r²SCAN with semicore states run on amorphous InGaZnO4, Zn atom (bonded to 4 O at 1.88 to 2.01 Å), defect-free, quenched sample 2 (remark: such values missed their lab check; a learned potential made the glass) finished: ⁶⁷Zn C_Q = 20.2 MHz
r2SCAN meta-GGA run on a-In-Zn-O (cation ratio In:Zn = 1:1), Zn atom (bonded to 3 O; to 4 O without the defect; 3.11 Å from the defect) at interstitial H (charge -1; as a hydroxyl; nearest metals In at 2.6 Å, In at 2.7 Å, In at 2.7 Å, Zn at 2.9 Å and Zn at 3.1 Å) (remark: such values missed their lab check; a learned potential made the glass; metals trap two of the electrons, and in HSE06 such forms are almost never as stable as charge +1; includes a lasting rearrangement of the glass) finished: ⁶⁷Zn C_Q = 21.1 MHz, EFG asymmetry parameter η = 0.18
r2SCAN meta-GGA run on a-In-Zn-O (cation ratio In:Zn = 1:3), Zn atom (bonded to 4 O; 3.18 Å from the defect) at an O vacancy holding two H (charge +2; as one H on metal and a hydroxyl; the missing O was bonded to 1 In and 3 Zn; nearest metals Zn at 2.0 Å, Zn at 2.3 Å, Zn at 2.4 Å, In at 2.4 Å and Zn at 3.2 Å) (remark: such values missed their lab check; a learned potential made the glass) finished: ⁶⁷Zn C_Q = 21.8 MHz, EFG asymmetry parameter η = 0.79
LAK on r²SCAN geometries run on a-Ga-Zn-O (cation ratio Ga:Zn = 1:1), Zn atom (bonded to 4 O; 3.97 Å from the defect) at interstitial H (charge -1; as a hydroxyl; nearest metals Ga at 2.2 Å, Ga at 2.4 Å, Zn at 2.4 Å, Zn at 2.6 Å and Zn at 2.7 Å) (remark: such values missed their lab check; a learned potential made the glass; metals trap two of the electrons, and in HSE06 such forms are almost never as stable as charge +1; includes a lasting rearrangement of the glass) finished: ⁶⁷Zn C_Q = 18.1 MHz
LAK on r²SCAN geometries run on amorphous mixed oxide of indium, gallium and zinc in the atomic proportions 1:1:4, Zn atom (bonded to 4 O at 1.97 to 2.06 Å), sample 2, generated by quenching, no defect introduced (remark: such values missed their lab check; a learned potential made the glass) finished: ⁶⁷Zn C_Q = -18.2 MHz
LAK on r²SCAN geometries run on a-Ga-Zn-O (cation ratio Ga:Zn = 1:2), Zn atom (bonded to 4 O at 1.93 to 2.03 Å), sample 1, generated by quenching, no defect introduced (remark: such values missed their lab check; a learned potential made the glass) finished: ⁶⁷Zn C_Q = -15.2 MHz
LAK on r²SCAN geometries run on a-Ga-Zn-O (cation ratio Ga:Zn = 1:5), Zn atom (bonded to 4 O at 1.93 to 2.22 Å), sample 2, generated by quenching, no defect introduced (remark: such values missed their lab check; a learned potential made the glass) finished: ⁶⁷Zn C_Q = 25.1 MHz
HSE06 on r²SCAN geometries run on amorphous mixed oxide of indium, gallium and zinc in the atomic proportions 4:2:3, Zn atom (bonded to 4 O; 2.44 Å from the defect) at interstitial H (charge +1; as a hydroxyl; nearest metals Zn at 2.3 Å, Zn at 2.4 Å, Zn at 2.4 Å, In at 2.5 Å and Ga at 3.0 Å) (remark: such values missed their lab check; a learned potential made the glass) finished: ⁶⁷Zn C_Q = -17.7 MHz
r2SCAN meta-GGA run on amorphous mixed oxide of indium, gallium and zinc in the atomic proportions 1:1:2, Zn atom (bonded to 4 O; 3.41 Å from the defect) at an O vacancy holding two H (charge +2; as one H on metal and a hydroxyl; the missing O was bonded to 3 In and 1 Zn; nearest metals Zn at 1.9 Å, In at 2.0 Å, In at 2.3 Å, In at 2.9 Å and Zn at 3.7 Å) (remark: such values missed their lab check; a learned potential made the glass) finished: ⁶⁷Zn C_Q = -12.7 MHz, EFG asymmetry parameter η = 0.21
HSE06 on r²SCAN geometries run on amorphous mixed oxide of indium, gallium and zinc in the atomic proportions 1:3:6, Zn atom (bonded to 4 O; 3.11 Å from the defect) at interstitial H (charge -1; as H on metal; nearest metals Zn at 1.6 Å, Zn at 1.6 Å, In at 2.7 Å, Zn at 3.1 Å and Zn at 3.2 Å) (remark: such values missed their lab check; a learned potential made the glass; usually not the lowest form at this charge; includes a lasting rearrangement of the glass) finished: ⁶⁷Zn C_Q = 12.4 MHz
LAK on r²SCAN geometries run on amorphous mixed oxide of indium, gallium and zinc in the atomic proportions 3:1:2, Zn atom (bonded to 4 O; 3.23 Å from the defect) at interstitial H (charge -1; as H on metal; nearest metals Zn at 1.7 Å, In at 2.0 Å, Ga at 2.9 Å, Zn at 2.9 Å and Zn at 3.2 Å) (remark: such values missed their lab check; a learned potential made the glass; usually not the lowest form at this charge) finished: ⁶⁷Zn C_Q = 17.7 MHz
r²SCAN with semicore states run on a-In-Zn-O (cation ratio In:Zn = 1:5), Zn atom (bonded to 4 O at 1.92 to 2.08 Å), sample 2, generated by quenching, no defect introduced (remark: such values missed their lab check; a learned potential made the glass) finished: ⁶⁷Zn C_Q = 23.4 MHz